First-principles data

1. the gas-phase reaction SnH3(tBu) → SnH4 + Me2C=CH2: transition-state theory on ωB97M(2)//PBE0-D3(BJ) (remark: not checked against measurements) log10 of the first-order rate coefficient at the high-pressure limit, in s⁻¹, at 200 °C -25.3, log10 of the first-order rate coefficient at the high-pressure limit, in s⁻¹, at 300 °C -18.5, log10 of the first-order rate coefficient at the high-pressure limit, in s⁻¹, at 400 °C -13.7
2. gas-phase reaction Zn(vinyl)2 → ZnH(vinyl) + C2H2: transition-state theory on ωB97M(2)//PBE0-D3(BJ) (remark: not checked against measurements) log10 of the first-order rate coefficient at the high-pressure limit, in s⁻¹, at 200 °C -13.2, log10 of the first-order rate coefficient at the high-pressure limit, in s⁻¹, at 300 °C -8.6, log10 of the first-order rate coefficient at the high-pressure limit, in s⁻¹, at 400 °C -5.3
3. the gas-phase reaction InCl2(OtBu) → InCl2(OH) + Me2C=CH2: transition-state theory on ωB97M(2)//PBE0-D3(BJ) (remark: not checked against measurements) log10 of the first-order rate coefficient at the high-pressure limit, in s⁻¹, at 200 °C -11.6, log10 of the first-order rate coefficient at the high-pressure limit, in s⁻¹, at 300 °C -7.1, log10 of the first-order rate coefficient at the high-pressure limit, in s⁻¹, at 400 °C -3.9
4. gas-phase reaction Ge(tBu)4 → GeH(tBu)3 + Me2C=CH2: transition-state theory on ωB97M(2)//PBE0-D3(BJ) (remark: not checked against measurements) log10 of the first-order rate coefficient at the high-pressure limit, in s⁻¹, at 200 °C -29.0, log10 of the first-order rate coefficient at the high-pressure limit, in s⁻¹, at 300 °C -21.3, log10 of the first-order rate coefficient at the high-pressure limit, in s⁻¹, at 400 °C -16.0
5. gas-phase reaction Cu(OiPr) → CuH + Me2CO: transition-state theory on r2SCAN-D4//PBE0-D3(BJ) (remark: not checked against measurements) log10 of the first-order rate coefficient at the high-pressure limit, in s⁻¹, at 200 °C 2.2, log10 of the first-order rate coefficient at the high-pressure limit, in s⁻¹, at 300 °C 4.2, log10 of the first-order rate coefficient at the high-pressure limit, in s⁻¹, at 400 °C 5.6
6. the gas-phase reaction SiF3(NEtMe) → SiHF3 + MeN=CHMe: transition-state theory on ωB97M(2)//PBE0-D3(BJ) (remark: not checked against measurements) log10 of the first-order rate coefficient at the high-pressure limit, in s⁻¹, at 200 °C -20.2, log10 of the first-order rate coefficient at the high-pressure limit, in s⁻¹, at 300 °C -14.4, log10 of the first-order rate coefficient at the high-pressure limit, in s⁻¹, at 400 °C -10.3
7. gas-phase reaction W(OiPr)5 → WH(OiPr)4 + Me2CO: transition-state theory on PBE0-D3(BJ) (remark: not checked against measurements; the saddle lies below the separated products) log10 of the first-order rate coefficient at the high-pressure limit, in s⁻¹, at 200 °C -5.5, log10 of the first-order rate coefficient at the high-pressure limit, in s⁻¹, at 300 °C -2.2, log10 of the first-order rate coefficient at the high-pressure limit, in s⁻¹, at 400 °C 0.1
8. gas-phase reaction GeH3(OEt) → GeH4 + MeCHO: transition-state theory on ωB97M-V//PBE0-D3(BJ) (remark: not checked against measurements) log10 of the first-order rate coefficient at the high-pressure limit, in s⁻¹, at 200 °C -16.4, log10 of the first-order rate coefficient at the high-pressure limit, in s⁻¹, at 300 °C -11.1, log10 of the first-order rate coefficient at the high-pressure limit, in s⁻¹, at 400 °C -7.5
9. gas-phase reaction GaCl2(NHiPr) → GaHCl2 + HN=CMe2: transition-state theory on PBE0-D3(BJ) (remark: not checked against measurements) log10 of the first-order rate coefficient at the high-pressure limit, in s⁻¹, at 200 °C -3.0, log10 of the first-order rate coefficient at the high-pressure limit, in s⁻¹, at 300 °C -0.2, log10 of the first-order rate coefficient at the high-pressure limit, in s⁻¹, at 400 °C 1.8
10. gas-phase reaction SnH3(nPr) → SnH2 + C3H8: transition-state theory on CCSD(T)//PBE0-D3(BJ) (remark: not checked against measurements) log10 of the first-order rate coefficient at the high-pressure limit, in s⁻¹, at 200 °C -10.4, log10 of the first-order rate coefficient at the high-pressure limit, in s⁻¹, at 300 °C -6.2, log10 of the first-order rate coefficient at the high-pressure limit, in s⁻¹, at 400 °C -3.2
11. gas-phase reaction Nb(NEt2)5 → Nb(NHEt)(NEt2)4 + C2H4: transition-state theory on r2SCAN-D4//PBE0-D3(BJ) (remark: not checked against measurements) log10 of the first-order rate coefficient at the high-pressure limit, in s⁻¹, at 200 °C -15.0, log10 of the first-order rate coefficient at the high-pressure limit, in s⁻¹, at 300 °C -10.0, log10 of the first-order rate coefficient at the high-pressure limit, in s⁻¹, at 400 °C -6.5
12. gas-phase reaction La(OEt)3 → La(OH)(OEt)2 + C2H4: transition-state theory on CCSD(T)//PBE0-D3(BJ) (remark: not checked against measurements) log10 of the first-order rate coefficient at the high-pressure limit, in s⁻¹, at 200 °C -17.1, log10 of the first-order rate coefficient at the high-pressure limit, in s⁻¹, at 300 °C -11.7, log10 of the first-order rate coefficient at the high-pressure limit, in s⁻¹, at 400 °C -7.9
13. gas-phase reaction SeH(NHMe) → Se + MeNH2: transition-state theory on ωB97M(2)//PBE0-D3(BJ) (remark: not checked against measurements; the products need a change of spin) log10 of the first-order rate coefficient at the high-pressure limit, in s⁻¹, at 200 °C -3.5, log10 of the first-order rate coefficient at the high-pressure limit, in s⁻¹, at 300 °C -0.5, log10 of the first-order rate coefficient at the high-pressure limit, in s⁻¹, at 400 °C 1.5
14. gas-phase reaction Ge(OMe)2 → GeH(OMe) + HCHO: transition-state theory on r2SCAN-D4//PBE0-D3(BJ) (remark: not checked against measurements; the saddle lies below the separated products) log10 of the first-order rate coefficient at the high-pressure limit, in s⁻¹, at 200 °C -5.5, log10 of the first-order rate coefficient at the high-pressure limit, in s⁻¹, at 300 °C -2.2, log10 of the first-order rate coefficient at the high-pressure limit, in s⁻¹, at 400 °C 0.2
15. gas-phase reaction SnH3(NHMe) → SnH4 + HN=CH2: transition-state theory on ωB97M(2)//PBE0-D3(BJ) (remark: not checked against measurements) log10 of the first-order rate coefficient at the high-pressure limit, in s⁻¹, at 200 °C -18.2, log10 of the first-order rate coefficient at the high-pressure limit, in s⁻¹, at 300 °C -12.8, log10 of the first-order rate coefficient at the high-pressure limit, in s⁻¹, at 400 °C -9.0
16. the gas-phase reaction GaH2(NiPr2) → GaH3 + iPrN=CMe2: transition-state theory on ωB97M(2)//PBE0-D3(BJ) (remark: not checked against measurements) log10 of the first-order rate coefficient at the high-pressure limit, in s⁻¹, at 200 °C -2.0, log10 of the first-order rate coefficient at the high-pressure limit, in s⁻¹, at 300 °C 0.7, log10 of the first-order rate coefficient at the high-pressure limit, in s⁻¹, at 400 °C 2.6
17. gas-phase reaction MoHBr4 → MoBr3 + HBr: transition-state theory on ωB97M(2)//PBE0-D3(BJ) (remark: not checked against measurements; the products need a change of spin) log10 of the first-order rate coefficient at the high-pressure limit, in s⁻¹, at 200 °C 1.8, log10 of the first-order rate coefficient at the high-pressure limit, in s⁻¹, at 300 °C 4.0, log10 of the first-order rate coefficient at the high-pressure limit, in s⁻¹, at 400 °C 5.5
18. gas-phase reaction SiH3(nPr) → SiH4 + propene: transition-state theory on ωB97M-V//PBE0-D3(BJ) (remark: not checked against measurements) log10 of the first-order rate coefficient at the high-pressure limit, in s⁻¹, at 200 °C -21.9, log10 of the first-order rate coefficient at the high-pressure limit, in s⁻¹, at 300 °C -15.8, log10 of the first-order rate coefficient at the high-pressure limit, in s⁻¹, at 400 °C -11.5
19. gas-phase reaction ZrCl3(NiPr2) → ZrCl3(NHiPr) + propene: transition-state theory on r2SCAN-D4//PBE0-D3(BJ) (remark: not checked against measurements) log10 of the first-order rate coefficient at the high-pressure limit, in s⁻¹, at 200 °C -13.5, log10 of the first-order rate coefficient at the high-pressure limit, in s⁻¹, at 300 °C -8.7, log10 of the first-order rate coefficient at the high-pressure limit, in s⁻¹, at 400 °C -5.2
20. gas-phase reaction Zr(NiPr2)(OMe)3 → ZrH(OMe)3 + iPrN=CMe2: transition-state theory on ωB97M-V//PBE0-D3(BJ) (remark: not checked against measurements; the saddle lies below the separated products) log10 of the first-order rate coefficient at the high-pressure limit, in s⁻¹, at 200 °C -4.8, log10 of the first-order rate coefficient at the high-pressure limit, in s⁻¹, at 300 °C -1.8, log10 of the first-order rate coefficient at the high-pressure limit, in s⁻¹, at 400 °C 0.4
21. the gas-phase reaction Pb(OiPr)2 → PbH(OiPr) + Me2CO: transition-state theory on ωB97M(2)//PBE0-D3(BJ) (remark: not checked against measurements; the saddle lies below the separated products) log10 of the first-order rate coefficient at the high-pressure limit, in s⁻¹, at 200 °C 1.4, log10 of the first-order rate coefficient at the high-pressure limit, in s⁻¹, at 300 °C 3.5, log10 of the first-order rate coefficient at the high-pressure limit, in s⁻¹, at 400 °C 5.0
22. gas-phase reaction Ti(NEtMe)4 → TiH(NEtMe)3 + MeN=CHMe: transition-state theory on r2SCAN-D4//PBE0-D3(BJ) (remark: not checked against measurements) log10 of the first-order rate coefficient at the high-pressure limit, in s⁻¹, at 200 °C -8.2, log10 of the first-order rate coefficient at the high-pressure limit, in s⁻¹, at 300 °C -4.5, log10 of the first-order rate coefficient at the high-pressure limit, in s⁻¹, at 400 °C -2.0
23. gas-phase reaction Ca(OEt)2 → Ca(OH)(OEt) + C2H4: transition-state theory on r2SCAN-D4//PBE0-D3(BJ) (remark: not checked against measurements) log10 of the first-order rate coefficient at the high-pressure limit, in s⁻¹, at 200 °C -15.0, log10 of the first-order rate coefficient at the high-pressure limit, in s⁻¹, at 300 °C -10.0, log10 of the first-order rate coefficient at the high-pressure limit, in s⁻¹, at 400 °C -6.5
24. gas-phase reaction Al(vinyl)Cl2 → AlHCl2 + C2H2: transition-state theory on ωB97M-V//PBE0-D3(BJ) (remark: not checked against measurements) log10 of the first-order rate coefficient at the high-pressure limit, in s⁻¹, at 200 °C -10.2, log10 of the first-order rate coefficient at the high-pressure limit, in s⁻¹, at 300 °C -6.1, log10 of the first-order rate coefficient at the high-pressure limit, in s⁻¹, at 400 °C -3.2
25. gas-phase reaction GaMe2(NEtMe) → GaMe2(NHMe) + C2H4: transition-state theory on ωB97M-V//PBE0-D3(BJ) (remark: not checked against measurements) log10 of the first-order rate coefficient at the high-pressure limit, in s⁻¹, at 200 °C -18.2, log10 of the first-order rate coefficient at the high-pressure limit, in s⁻¹, at 300 °C -12.6, log10 of the first-order rate coefficient at the high-pressure limit, in s⁻¹, at 400 °C -8.7
26. the gas-phase reaction HfEt(NMe2)3 → HfH(NMe2)3 + C2H4: transition-state theory on ωB97M-V//PBE0-D3(BJ) (remark: not checked against measurements) log10 of the first-order rate coefficient at the high-pressure limit, in s⁻¹, at 200 °C -3.9, log10 of the first-order rate coefficient at the high-pressure limit, in s⁻¹, at 300 °C -1.0, log10 of the first-order rate coefficient at the high-pressure limit, in s⁻¹, at 400 °C 1.1
27. the gas-phase reaction B(nPr)3 → BH(nPr)2 + propene: transition-state theory on ωB97M-V (remark: not checked against measurements; the saddle lies below the separated products) log10 of the first-order rate coefficient at the high-pressure limit, in s⁻¹, at 200 °C -1.0, log10 of the first-order rate coefficient at the high-pressure limit, in s⁻¹, at 300 °C 1.4, log10 of the first-order rate coefficient at the high-pressure limit, in s⁻¹, at 400 °C 3.1
28. gas-phase reaction Ti(NHtBu)(NMe2)3 → Ti(NH2)(NMe2)3 + Me2C=CH2: transition-state theory on ωB97M(2)//PBE0-D3(BJ) (remark: not checked against measurements) log10 of the first-order rate coefficient at the high-pressure limit, in s⁻¹, at 200 °C -18.7, log10 of the first-order rate coefficient at the high-pressure limit, in s⁻¹, at 300 °C -13.1, log10 of the first-order rate coefficient at the high-pressure limit, in s⁻¹, at 400 °C -9.2
29. gas-phase reaction TaCl4(OEt) → TaCl4(OH) + C2H4: transition-state theory on ωB97M-V//PBE0-D3(BJ) (remark: not checked against measurements) log10 of the first-order rate coefficient at the high-pressure limit, in s⁻¹, at 200 °C -8.4, log10 of the first-order rate coefficient at the high-pressure limit, in s⁻¹, at 300 °C -4.5, log10 of the first-order rate coefficient at the high-pressure limit, in s⁻¹, at 400 °C -1.7
30. gas-phase reaction Ti(NMe2)3(NiPr2) → TiH(NMe2)3 + iPrN=CMe2: transition-state theory on r2SCAN-D4//PBE0-D3(BJ) (remark: not checked against measurements) log10 of the first-order rate coefficient at the high-pressure limit, in s⁻¹, at 200 °C -6.4, log10 of the first-order rate coefficient at the high-pressure limit, in s⁻¹, at 300 °C -3.0, log10 of the first-order rate coefficient at the high-pressure limit, in s⁻¹, at 400 °C -0.6
31. gas-phase reaction BiH2(iPr) → BiH3 + propene: transition-state theory on CCSD(T)//ωB97M-V (remark: not checked against measurements) log10 of the first-order rate coefficient at the high-pressure limit, in s⁻¹, at 200 °C -9.8, log10 of the first-order rate coefficient at the high-pressure limit, in s⁻¹, at 300 °C -5.6, log10 of the first-order rate coefficient at the high-pressure limit, in s⁻¹, at 400 °C -2.7
32. the gas-phase reaction Ge(vinyl)4 → GeH(vinyl)3 + C2H2: transition-state theory on ωB97M-V//PBE0-D3(BJ) (remark: not checked against measurements; a lower saddle may have been missed) log10 of the first-order rate coefficient at the high-pressure limit, in s⁻¹, at 200 °C -27.1, log10 of the first-order rate coefficient at the high-pressure limit, in s⁻¹, at 300 °C -20.0, log10 of the first-order rate coefficient at the high-pressure limit, in s⁻¹, at 400 °C -15.0